{"formula": "fluorinated anatase TiO2(101), with 10.3 F per nm²", "case": "reaction TiH* + F* + SiH4(g) → TiH2* + SiH3F(g) at a top Ti atom (originally bonded to 4 O and 2 F), in-plane supercell area: 1.16 nm2", "xc": "r2SCAN+rVV10", "remark": "not checked against measurements; a state may be metastable", "reaction energy of the ligand's uptake [eV]": 0.55}
{"formula": "unmodified α-Al2O3(0001) surface", "case": "reaction Al* + CH3COOH(g) → Al(CH3COO)* + H* (on O) at a top Al atom (originally bonded to 3 O), in-plane supercell area: 1.37 nm2", "xc": "RPBE//r2SCAN+rVV10", "remark": "not checked against measurements", "reaction energy of the ligand's uptake [eV]": -1.80}
{"formula": "HfF4 (100) surface", "case": "reaction Hf(tfac)2* + F* + Htfac(g) → Hf(tfac)3* + HF(g) (tfac = trifluoroacetylacetonate) at a top Hf atom (originally bonded to 6 F), in-plane supercell area: 1.52 nm2", "xc": "ωB97M-V//r2SCAN+rVV10", "remark": "not checked against measurements; a state may be metastable; crowded by its periodic images", "reaction energy of the ligand's uptake [eV]": -0.18}
{"formula": "fluorinated (-111) surface of monoclinic ZrO2 with 18.0 F atoms per nm²", "case": "reaction ZrH2* + F* + SiH4(g) → ZrH3* + SiH3F(g) at a top Zr atom (originally bonded to 6 F; already out on the surface, 6.4 Å from its lattice site), after surface restructuring, in a cell of 1.33 nm²", "xc": "RPBE//r2SCAN+rVV10", "remark": "not checked against measurements; includes a rearrangement of the surface; the surface has many rebuilt forms, and lower ones may exist; the surface is metastable, as it has a lower form", "reaction energy of the ligand's uptake [eV]": 0.37}
{"formula": "HfOF2 (amorphous)", "case": "reaction Hf* + NH3(g) → Hf(NH3)* at a top Hf atom (originally bonded to 6 F), in-plane supercell area: 1.39 nm2", "xc": "ωB97M-V//r2SCAN+rVV10", "remark": "not checked against measurements; a state may be metastable; one site of one small amorphous model", "reaction energy of the ligand's uptake [eV]": -1.41}
{"formula": "GaF3(01-12) with one added GaF3 unit", "case": "reaction Ga(C2H5)* + F* + C2H6(g) → Ga(C2H5)2* + HF(g) at the added Ga atom (originally bonded to 6 F), 2.01 nm² cell", "xc": "ωB97M-V//r2SCAN+rVV10", "remark": "not checked against measurements", "reaction energy of the ligand's uptake [eV]": 1.21}
{"formula": "α-AlF3(01-12) at its sixfold-coordinated site", "case": "reaction Al* + F* + HCl(g) → AlCl* + HF(g) at a top Al atom (originally bonded to 6 F), in-plane supercell area: 1.92 nm2", "xc": "ωB97M-V//r2SCAN+rVV10", "remark": "not checked against measurements", "reaction energy of the ligand's uptake [eV]": 0.31}
{"formula": "CuCl(110)", "case": "reaction Cu(NH3)* + NH3(g) → Cu(NH3)2* at a top Cu atom (originally bonded to 3 Cl), 1.60 nm² cell", "xc": "RPBE//r2SCAN+rVV10", "remark": "not checked against measurements; a state is an ion pair, not a neutral adsorbed molecule; the whole slab distorted, so it may not be the real surface", "reaction energy of the ligand's uptake [eV]": -0.57}
{"formula": "MnCl2(10-14)", "case": "reaction Mn(NH2)* + Cl* + NH3(g) → Mn(NH2)2* + HCl(g) at a top Mn atom (originally bonded to 5 Cl), 1.58 nm² cell", "xc": "HSE06-D3(BJ)//r2SCAN+rVV10", "remark": "not checked against measurements", "reaction energy of the ligand's uptake [eV]": 1.08}
{"formula": "LiF (100) surface", "case": "reaction Li* + F* + NH3(g) → Li(NH2)* + HF(g) at a top Li atom (originally bonded to 5 F), in-plane supercell area: 1.18 nm2", "xc": "rev-vdW-DF2//r2SCAN+rVV10", "remark": "not checked against measurements", "reaction energy of the ligand's uptake [eV]": 2.29}
{"formula": "clean β-Ga2O3(010)", "case": "reaction GaCl3(CH3CN)* + CH3CN(g) → GaCl3(CH3CN)2* at a top Ga atom (originally bonded to 3 O), in-plane supercell area: 1.37 nm2", "xc": "rev-vdW-DF2//r2SCAN+rVV10", "remark": "not checked against measurements; a state may be metastable; the surface is metastable, as it has a lower form", "reaction energy of the ligand's uptake [eV]": -0.49}
{"formula": "BaF2 (111) surface", "case": "reaction Ba* + TMEDA(g) → Ba(TMEDA)* (TMEDA = tetramethylethylenediamine) at a top Ba atom (originally bonded to 7 F), in-plane supercell area: 1.48 nm2", "xc": "HSE06-D3(BJ)//r2SCAN+rVV10", "remark": "not checked against measurements", "reaction energy of the ligand's uptake [eV]": -1.08}
{"formula": "amorphous ZrF4", "case": "reaction ZrH3* + F* + SiH4(g) → ZrH4* + SiH3F(g) at a top Zr atom (originally bonded to 6 F), 1.39 nm² cell", "xc": "rev-vdW-DF2//r2SCAN+rVV10", "remark": "not checked against measurements; one site of one small amorphous model", "reaction energy of the ligand's uptake [eV]": 0.92}
{"formula": "CdF2(111)", "case": "reaction Cd* + F* + Sn(acac)2(g) → Cd(acac)* + SnF(acac)(g) at a top Cd atom (originally bonded to 7 F), 1.50 nm² cell", "xc": "ωB97M-V//r2SCAN+rVV10", "remark": "not checked against measurements", "reaction energy of the ligand's uptake [eV]": -0.22}
{"formula": "ZnF2(110) with one added ZnF2 unit", "case": "reaction Zn(OCH3)* + F* + CH3OH(g) → Zn(OCH3)2* + HF(g) at the added Zn atom (originally bonded to 5 F), 1.65 nm² cell", "xc": "HSE06-D3(BJ)//r2SCAN+rVV10", "remark": "not checked against measurements", "reaction energy of the ligand's uptake [eV]": 0.15}
{"formula": "β-PbF2(111) slab", "case": "reaction Pb* + F* + SiBr4(g) → PbBr* + SiFBr3(g) at a top Pb atom (originally bonded to 7 F), in-plane supercell area: 1.35 nm2", "xc": "rev-vdW-DF2//r2SCAN+rVV10", "remark": "not checked against measurements; may include a rearrangement of the surface", "reaction energy of the ligand's uptake [eV]": -0.57}
{"formula": "InF3(01-12)", "case": "reaction In* + F* + Htfac(g) → In(tfac)* + HF(g) (tfac = trifluoroacetylacetonate) at a top In atom (originally bonded to 6 F), 1.17 nm² cell", "xc": "HSE06-D3(BJ)//r2SCAN+rVV10", "remark": "not checked against measurements", "reaction energy of the ligand's uptake [eV]": -0.41}
{"formula": "LaCl3(10-10)", "case": "reaction La(acnac)2* + Cl* + Hacnac(g) → La(acnac)3* + HCl(g) (acnac = 4-iminopent-2-en-2-olate) at a top La atom (originally bonded to 8 Cl), 1.96 nm² cell", "xc": "r2SCAN+rVV10", "remark": "not checked against measurements; a state may be metastable", "reaction energy of the ligand's uptake [eV]": 0.69}
{"formula": "adsorbate-free NiO(100)", "case": "reaction NiCl2(CO)* + CO(g) → NiCl2(CO)2* at a top Ni atom (originally bonded to 5 O), in-plane supercell area: 1.38 nm2", "xc": "HSE06-D3(BJ)//r2SCAN+rVV10", "remark": "not checked against measurements; a state may be metastable; another spin state is close in energy; electrons also move or pair", "reaction energy of the ligand's uptake [eV]": 0.05}
{"formula": "amorphous SiO2 with 1.4 free OH groups per square nanometre", "case": "reaction Si(Me2amd)2* + H(Me2amd)(g) → Si(Me2amd)3* + H* (on O) (Me2amd = N,N'-dimethylacetamidinate) at a top Si atom (originally bonded to 4 O), in-plane supercell area: 1.45 nm2", "xc": "rev-vdW-DF2//r2SCAN+rVV10", "remark": "not checked against measurements; a state may be metastable; another Si also takes a fifth neighbour, which the equation doesn't show; one patch of a glass that a learned potential made; the site is in a strained three-membered ring; the surface is metastable, as it has a lower form", "reaction energy of the ligand's uptake [eV]": 0.30}
{"formula": "FeF3(01-12) slab at its fivefold-coordinated site", "case": "reaction FeCl* + F* + HCl(g) → FeCl2* + HF(g) at a top Fe atom (originally bonded to 5 F), in-plane supercell area: 1.33 nm2", "xc": "RPBE//r2SCAN+rVV10", "remark": "not checked against measurements; a state may be metastable", "reaction energy of the ligand's uptake [eV]": 0.60}
{"formula": "CoCl2(10-14) with one added CoCl2 unit", "case": "reaction Co(hfac)* + Cl* + Hhfac(g) → Co(hfac)2* + HCl(g) at the added Co atom (originally bonded to 4 Cl), in-plane supercell area: 1.49 nm2", "xc": "RPBE//r2SCAN+rVV10", "remark": "not checked against measurements; its electronic state is in doubt", "reaction energy of the ligand's uptake [eV]": 1.01}
{"formula": "adsorbate-free MgO(100)", "case": "reaction MgCl2* + THF(g) → MgCl2(THF)* at a top Mg atom (originally bonded to 5 O), in-plane supercell area: 1.41 nm2", "xc": "r2SCAN+rVV10", "remark": "not checked against measurements; a state may be metastable", "reaction energy of the ligand's uptake [eV]": -1.19}
{"formula": "adsorbate-free CoO(100)", "case": "reaction Co* + H(Me2amd)(g) → Co(Me2amd)* + H* (on O) (Me2amd = N,N'-dimethylacetamidinate) at a top Co atom (originally bonded to 5 O), in-plane supercell area: 1.42 nm2", "xc": "RPBE//r2SCAN+rVV10", "remark": "not checked against measurements; a state may be metastable", "reaction energy of the ligand's uptake [eV]": 0.04}